Calculated properties

[PBE0] KYbSiS4 [P2_1, No. 4] (remark: in its own antiferromagnetic order): net magnetic moment μ = 0.0 μB/atom
[rVV10] B2 nickel titanium [Pm-3m, No. 221]: net magnetic moment μ = 0.0 μB/atom